Simulation summary

- PtAg (space group R-3m): DFT-r2SCAN density of states within about 0.2 eV of the Fermi energy 0.592 states/eV per atom, mean magnitude of the group velocity on the Fermi surface 6.014 10⁵ m/s
- BaCaZn (space group C2/m): DFT-r2SCAN density of states within about 0.2 eV of the Fermi energy 1.129 states/eV per atom
- SrLa5Ag6, (010)-oriented film, ~8 Å slab cut parallel to {110} of the cubic parent structure, with Cu occupying the outermost Ag sites: DFT-HSE06 density of states within about 0.2 eV of the Fermi energy 0.761 states/eV per atom
- BaSr, (10-10)-oriented film, approximately 11 Å thick: LDA+U density of states within about 0.2 eV of the Fermi energy 1.754 states/eV per atom